DFT results

formula  space group  case  theory  remark  result
monoclinic HfK2Li2Se4(010) surface  C2/m  4.0 Å slab  HSE06  -  average nearest-neighbor distance ⟨d_NN⟩ 2.634 angstrom; extent of the slab's atomic coordinates along the surface normal 4.380 angstrom; minimum atomic pair distance r_min 2.453 angstrom
trigonal MgS3Sr2  P-3m1  -  LDA  -  m_h* (harmonic average over directions) 0.473 m_e
orthorhombic MoReS3Se  Pmm2  Bi-for-Re substitution (next to 4 S and 2 Se), on 1 of 4 sublattice sites  r2SCAN  -  average DOS within approximately ±0.4 eV of the Fermi level 0.361 states/eV per atom
hexagonal ordered Sc2CS0.5Se0.5(11-20) surface  P-6m2  5.2 Å slab  LDA  -  electron affinity (EA) 3.9 eV
tetragonal Ga2Hf2Ti  P4/mbm  Li-for-Ga substitution, on 1 of 12 sublattice sites  r2SCAN  -  substitution energy 2.6 eV
Cu2Al3  P-3m1  Zn substituting for Cu, 1 in 12  PBEsol  -  average DOS within approximately ±0.4 eV of the Fermi level 0.288 states/eV per atom
boron monoselenide  -  atomically thin sheet  r2SCAN  -  cell length a 3.244 angstrom; z_max − z_min of the atomic positions 3.582 angstrom
orthorhombic K2O2Zn  Ibam  -  r2SCAN  -  cell length a 5.952 angstrom; b-axis lattice constant 10.44 angstrom; c lattice constant 5.373 angstrom
hexagonal Se4Ti3  P6_3/m  N-for-Se substitution (6-fold site), on 1 of 16 sublattice sites  BEEF-vdW  doubtful: the average over energy may be far from the value at the Fermi level itself, and can even change the other way  average DOS within approximately ±0.4 eV of the Fermi level 0.632 states/eV per atom
ordered Hf0.75Ti0.25SSe  -  atomically thin sheet  sX-LDA  -  calculated width of the largest electronic gap close to E_F 0.914 eV; calculated E_gap (HOMO-LUMO) 0.914 eV
sodalite-type Mg4N12P6S  -  -  r2SCAN+rVV10  -  calculated width of the largest electronic gap close to E_F 5.463 eV; calculated E_gap (HOMO-LUMO) 5.463 eV
tetragonal Au8Sn  I4/mmm  -  HSE06  -  average volume per atom 18 Å³/atom
hcp cobalt(0001) surface  -  17.9 Å slab  HSE06  doubtful: the cells may be in different spin or electronic states, so their differences needn't come from the stated change  net spin moment 1.9 μ_B/atom
tetragonal ordered Ta0.5Nb0.5Fe3  P4/mmm  -  PBEsol  -  volumetric mass density 10.62 g/cm³; average nearest-neighbor distance ⟨d_NN⟩ 2.561 angstrom; average distance from Nb to its 12 nearest neighbors 2.562 angstrom; average distance from Ta to its 12 nearest neighbors 2.563 angstrom
orthorhombic ordered In0.4Ga0.6As0.4Sb0.6(100) surface  Imm2  8.6 Å slab  TASK  -  ionization potential (IP) 4.7 eV
Al4PAsSb2  I-4  neutral Sb vacancy (site 2 of 2), 40-atom cell, from the pure elements  LDA  doubtful: it includes the strain energy of another functional's geometry  E_f 3.9 eV
RbPdF6  R-3m  (11-20) surface, 7.7 Å film  PBEsol  -  work function 8.7 eV
orthorhombic CdCsCuS2  Cmme  -  PBEsol  -  average volume per atom 26 Å³/atom
tetragonal AsInS4  I-4  P-for-As substitution, on 1 of 5 sublattice sites  HSE06  doubtful: it includes the strain energy of another functional's geometry  substitution energy -1.1 eV
YRhAuAg  Pmmm  Pt substituting for Au, 1 in 8  PBEsol  doubtful  average DOS within approximately ±0.4 eV of the Fermi level 0.133 states/eV per atom
tetragonal Co4Ni2Ru(100) surface  I4mm  6.3 Å slab  PBEsol  doubtful: the cells may differ in a second way, such as a distortion that only some of them made, so their differences needn't come from the stated change  work function 4.6 eV
cubic CrCs2F6Rb  Fm-3m  -  PBEsol  -  calculated band gap 2.4 eV
monoclinic Ag2Ba2Ca3(001) surface  C2/m  8.8 Å slab  HSE12s  -  work function 2.8 eV
cubic AtK2LaO6  Fm-3m  -  PBEsol  -  Poisson's ratio (Hill) 0.286; speed of sound (longitudinal, polycrystalline) 5.715 km/s; transverse elastic wave velocity in the polycrystal 3.127 km/s; θ_D from elastic constants 410.5 K
Nb4PdPt3Ge4  Pm  -  r2SCAN  -  average distance from Pt to its 4 nearest neighbors 2.498 angstrom; average distance from Pd to its 4 nearest neighbors 2.478 angstrom
tetragonal NbNiSi2(100) surface  P4/nmm  3.5 Å slab  MACE-MPA-0 (machine-learned potential)  -  γ_surf 2.0 J m-2
trigonal Al6Cu3Mn(11-20) surface  P3m1  4.1 Å slab  HSE06  -  work function 4.4 eV
SSb2SeTe  -  neutral vacancy on the Se sublattice in a sheet, 20-atom host supercell  r2SCAN  -  calculated width of the largest electronic gap close to E_F 0.571 eV; calculated E_gap (HOMO-LUMO) 0.571 eV
gamma′-Co3Ta(311) surface  -  4.3 Å slab  HSE06  -  calculated band gap 0.0 eV
rhombohedral ordered Sn1.5GeSi0.5N4  R3m  neutral vacancy on the N sublattice (site 4 of 4), 56-atom host supercell  GAM  doubtful: the moment doesn't fit the electron count, so bands are partly filled on this k-mesh  total magnetization of the cell 0.750 μB; largest local magnetic moment (spin contribution) 0.133 μB
Pd2Au2Ag3  C2/m  (110) surface, 3.7 Å film  LDA  doubtful  average DOS within approximately ±0.2 eV of the Fermi level 0.529 states/eV per atom
triclinic C3Cu2S3  P-1  Zn-for-Cu substitution (site 3 of 3), on 1 of 8 sublattice sites  SevenNet-0 (machine-learned potential)  doubtful: it relaxed to a cell whose proportions differ from the given one's by over 8%  substitution energy -0.5 eV